Simulation summary

Q: What does LDA give for a free-standing 2D crystal of titanium platinum selenide (Ti<sub>2</sub>Pt<sub>3</sub>Se<sub>10</sub>) in No. 12 (2-layer-thick film) (remark: doubtful: the gap is so narrow that the bands may be crossed or inverted)?
A: The calculated bandgap is 0.1 eV.

Task: estimate the GGA-PBEsol result for the (110) face of mercury selenide (HgSe) in No. 31 (7.8 Å thick layer) (remark: doubtful: the cells may differ in a second way, such as a distortion that only some of them made, so their differences needn't come from the stated change).
Answer: surface formation energy 0.1 J m-2